Computed values

Q: What does vdW-DF2 give for TiVS2 [P-31m]?
A: The formation energy is -1.11 eV per atom.

Q: What does PET-OMat-S (machine-learned potential) give for rammelsbergite (NiAs2)?
A: The formation energy is -0.26 eV per atom.

Task: estimate the LDA result for Sc6NiGa5 [Cmmm] (remark: doubtful: it includes the strain energy of another functional's geometry).
Answer: formation energy -0.63 eV per atom

Task: estimate the r2SCAN result for Ba4CuAu2 [C2/m].
Answer: formation energy -0.43 eV per atom

Task: estimate the SevenNet-l3i5+D3(BJ) (machine-learned potential) result for GaSeF [Pnnm].
Answer: formation energy -1.43 eV per atom

Task: estimate the PBEsol result for GaB4As4Sb [I-4].
Answer: formation energy 0.07 eV per atom

Task: estimate the r²SCAN+D3(BJ) result for Sn3TiTe8 [R-3m].
Answer: formation energy -0.28 eV per atom

Q: What does PBEsol give for Y3Fe4Ga4 [I-43m]?
A: The formation energy is -0.36 eV per atom.

Q: What does rev-vdW-DF2 give for Ti3CuAl2 [P2/m] (remark: doubtful: it includes the strain energy of another functional's geometry)?
A: The formation energy is -0.31 eV per atom.

Q: What does PBEsol give for LaSc3Lu4S12 [Pm]?
A: The formation energy is -1.97 eV per atom.

Q: What does PET-OMAD-S (machine-learned potential) give for Y3PBi2 [P-3m1]?
A: The formation energy is -1.18 eV per atom.

Q: What does SevenNet-0 (machine-learned potential) give for HfW3Pd4Si4 [Pm]?
A: The formation energy is -0.51 eV per atom.